DFT results

Calculations on the reaction Si-H* + AlMe2Cl → Si-Me* + AlHMeCl (ligand's swap with surface hydrogen) on Si(100)-(2×1), with one H on each dimer atom (1.18 nm² cell) with RPBE//r²SCAN+rVV10 (remark: not checked against measurements) yield an activation barrier (from the adsorbed state) of 1.26 eV, a transition-state energy (relative to the separated reactants) of 1.46 eV, a reverse barrier (from the adsorbed products) of 0.87 eV and an overall barrier (largest rise from any state to a later one, desorption included) of 1.46 eV.

With r²SCAN on r²SCAN+rVV10 geometries, we obtain for a C atom (bonded to 3 H and Ga, and to Co of the surface) of intact adsorbed GaMe3 on clean Co(0001) surface (coverage 1.19 per nm²) (remark: at best metastable, as a reacted form is lower) a Bader charge of C (ground state) of -0.49 e, a Bader charge of C (with the core hole, counting its charge) of -1.24 e and an adsorbate's gain of Bader electrons with the core hole (which overstates the charge transfer) of 0.55.

Calculations on B on Ga's site next to Cd on Ga's site in wurtzite GaN (space group P63mc) (charge 0, spin 1/2, about C1 symmetry, nucleus: Ga with 4 N at 1.91 to 2.04 Å, 2.04 Å from the atom with the most spin) with HSE06 yield a quadrupole coupling eQVzz/h of ⁶⁹Ga of 24.5 MHz, a field-gradient asymmetry η of 0.45, a net spin on the atom (in its Voronoi cell) of -0.006 electrons, a net s spin on the atom (in its PAW sphere) of -0.004 electrons, a net p spin on the atom (in its PAW sphere) of -0.009 electrons and a net d spin on the atom (in its PAW sphere) of 0.007 electrons.

Calculations on a regular O atom near the interface of amorphous SiO2 on β-Ga2O3(-201) (0.4 Å into the amorphous SiO2 from interface 1, total charge +1, reaction: O-H → H on another O, sought towards the channel's middle) with r²SCAN + transition-state theory with a kT/h prefactor (remark: one path at one site in one model; not checked against measurements) yield a log10 of the zero-point-corrected reverse rate per second (at 125 °C) of 9.2 and a log10 of the zero-point-corrected reverse rate per second (at 400 °C) of 11.0.